DFT results

compound  system  method  remark  core-level S 2p3/2 binding-energy shift (relative to S bonded to 2 H in gaseous H2S, after adding the adsorbate-free surface's work function) [eV]
clean NiSi(010) (Pnma setting, b the shortest axis)  S atom (bonded to 2 H, and to 2 Ni of the surface) of intact adsorbed H2S, coverage 0.89 per nm²  RPBE ΔSCF on r2SCAN+rVV10 geometries  not checked against measurements; the thin slab distorts; the surface is metastable, as it has a lower form; at best metastable, as a reacted form is lower; a bond of the surface opens  -1.35